Simulation summary

Formula, System, Method, Remark, IR intensity per cell with the field normal to the surface [km/mol]
"hydroxylated α-cristobalite SiO2(101) (single silanols, 4.9 OH/nm²)", "band of the twist of CH2 bonded to C and Si (mixed with the rock of CH3 bonded to C; the lower in wavenumber of 2 such; one mode per cell) at the reacting site after the step O-H* + Si(nPr)(OMe)3 → O-Si(nPr)(OMe)2* + MeOH, slab model with a cell area of 1.6 nm²", rev-vdW-DF2, not checked against measurements; the product may have lower forms, 4.7